lone Re ad-atom on Rh(111) by transition-state theory on PBEsol (remark: the same calculation in r2SCAN+rVV10 missed its lab check on barriers) → k_hop per path along the easiest direction (T = 25 °C) 23000 s⁻¹, k_hop per path along the easiest direction (T = 100 °C) 1e+06 s⁻¹, k_hop per path along the easiest direction (T = 250 °C) 7.3e+07 s⁻¹, k_hop per path along the easiest direction (T = 400 °C) 7.8e+08 s⁻¹
lone Zr ad-atom on W(100) by transition-state theory on RPBE with r2SCAN+rVV10's prefactor (remark: the same calculation in r2SCAN+rVV10 missed its lab check on barriers) → k_hop per path along the easiest direction (T = 25 °C) 3.3e-08 s⁻¹, k_hop per path along the easiest direction (T = 100 °C) 0.00035 s⁻¹, k_hop per path along the easiest direction (T = 250 °C) 13 s⁻¹, k_hop per path along the easiest direction (T = 400 °C) 4600 s⁻¹